Formula & Symmetry & Functional & Result \\
\hline
Sn$_4$La$_3$ & No. 63 & r2SCAN & surface energy of the most stable facet and termination 0.67 J/m² \\
CoZr$_5$Sb$_3$ & No. 193 & r2SCAN+rVV10 & surface energy of the most stable facet and termination 1.32 J/m²; work function ϕ of the energetically favoured termination of the easiest-to-form crystal face 4.24 eV \\
Pu2Hg3Bi3 & Pmmm & r2SCAN & surface energy of the most stable facet and termination 0.39 J/m² \\
W$_3$Nb & No. 225 & r2SCAN & surface energy of the most stable facet and termination 2.48 J/m²; work function ϕ of the energetically favoured termination of the easiest-to-form crystal face 4.58 eV \\
ScNiC2 & P4/nmm & r2SCAN & surface energy of the most stable facet and termination 1.06 J/m²; work function ϕ of the energetically favoured termination of the easiest-to-form crystal face 3.07 eV \\
CuYAs$_2$ & No. 129 & r2SCAN & surface energy of the most stable facet and termination 0.87 J/m² \\
Ti2NbO6 & P42/mnm & r2SCAN & surface energy of the most stable facet and termination 0.68 J/m²; work function ϕ of the energetically favoured termination of the easiest-to-form crystal face 4.70 eV \\
ZrHf$_2$O & No. 9 & r2SCAN & surface energy of the most stable facet and termination 1.87 J/m²; work function ϕ of the energetically favoured termination of the easiest-to-form crystal face 3.79 eV \\
ScHf2N3 & P-3m1 & PBEsol & surface energy of the most stable facet and termination 1.65 J/m²; work function ϕ of the energetically favoured termination of the easiest-to-form crystal face 2.21 eV \\
Y$_3$C & No. 71 & r2SCAN+rVV10 & surface energy of the most stable facet and termination 0.98 J/m²; work function ϕ of the energetically favoured termination of the easiest-to-form crystal face 3.03 eV \\
Sc$_3$P$_2$Se & No. 164 & r2SCAN & surface energy of the most stable facet and termination 0.77 J/m²; work function ϕ of the energetically favoured termination of the easiest-to-form crystal face 3.43 eV \\
GaSc$_3$C$_3$ & No. 51 & r2SCAN+rVV10 & surface energy of the most stable facet and termination 1.36 J/m²; work function ϕ of the energetically favoured termination of the easiest-to-form crystal face 3.28 eV \\
Sc6Al2N & Fm-3m & r2SCAN & surface energy of the most stable facet and termination 1.29 J/m²; work function ϕ of the energetically favoured termination of the easiest-to-form crystal face 3.83 eV \\
V$_2$Ta$_2$C$_3$ & No. 12 & r2SCAN & surface energy of the most stable facet and termination 2.09 J/m²; work function ϕ of the energetically favoured termination of the easiest-to-form crystal face 3.93 eV \\
GeNbTe6 & C2/m & r2SCAN+rVV10 & surface energy of the most stable facet and termination 0.19 J/m²; work function ϕ of the energetically favoured termination of the easiest-to-form crystal face 4.41 eV \\
TiSc$_3$O$_6$ & No. 148 & r2SCAN & surface energy of the most stable facet and termination 1.07 J/m² \\
FeCo8 & I4/mmm & r2SCAN+rVV10 & surface energy of the most stable facet and termination 2.74 J/m²; work function ϕ of the energetically favoured termination of the easiest-to-form crystal face 5.16 eV \\
SnPtY$_2$ & No. 11 & r2SCAN & surface energy of the most stable facet and termination 0.90 J/m²; work function ϕ of the energetically favoured termination of the easiest-to-form crystal face 3.16 eV \\
Cu$_2$Y$_2$Ge$_3$ & No. 63 & r2SCAN+rVV10 & surface energy of the most stable facet and termination 0.81 J/m²; work function ϕ of the energetically favoured termination of the easiest-to-form crystal face 4.22 eV \\
RuLaGe & No. 129 & r2SCAN & surface energy of the most stable facet and termination 0.42 J/m²; work function ϕ of the energetically favoured termination of the easiest-to-form crystal face 2.22 eV \\
CaCu4Si3 & P4/mmm & r2SCAN & surface energy of the most stable facet and termination 1.08 J/m² \\
Sc3ZrO6 & P21/m & r2SCAN & surface energy of the most stable facet and termination 1.28 J/m²; work function ϕ of the energetically favoured termination of the easiest-to-form crystal face 3.21 eV \\
PtScP & No. 62 & r2SCAN & surface energy of the most stable facet and termination 0.98 J/m²; work function ϕ of the energetically favoured termination of the easiest-to-form crystal face 3.96 eV \\
In$_6$PdBa & No. 123 & r2SCAN & surface energy of the most stable facet and termination 0.63 J/m² \\
Al$_2$Fe$_4$Y$_3$ & No. 2 & r2SCAN & surface energy of the most stable facet and termination 1.02 J/m²; work function ϕ of the energetically favoured termination of the easiest-to-form crystal face 3.08 eV \\
GeSb$_4$Se$_4$ & No. 164 & r2SCAN+rVV10 & surface energy of the most stable facet and termination 0.21 J/m²; work function ϕ of the energetically favoured termination of the easiest-to-form crystal face 4.82 eV \\
anti-CdI2-type ditantalum carbide & - & r2SCAN & surface energy of the most stable facet and termination 3.13 J/m²; work function ϕ of the energetically favoured termination of the easiest-to-form crystal face 4.95 eV \\
AlLa & No. 63 & r2SCAN & surface energy of the most stable facet and termination 0.86 J/m²; work function ϕ of the energetically favoured termination of the easiest-to-form crystal face 2.89 eV \\
PtCaGe$_2$ & No. 71 & r2SCAN & surface energy of the most stable facet and termination 0.92 J/m² \\
TaSc$_3$N$_4$ & No. 194 & r2SCAN & surface energy of the most stable facet and termination 2.03 J/m²; work function ϕ of the energetically favoured termination of the easiest-to-form crystal face 2.92 eV \\
CuCa$_2$Ge$_2$ & No. 12 & r2SCAN+rVV10 & surface energy of the most stable facet and termination 0.82 J/m²; work function ϕ of the energetically favoured termination of the easiest-to-form crystal face 2.82 eV \\
Fe6GaAl & Cmmm & r2SCAN & surface energy of the most stable facet and termination 1.64 J/m²; work function ϕ of the energetically favoured termination of the easiest-to-form crystal face 4.56 eV \\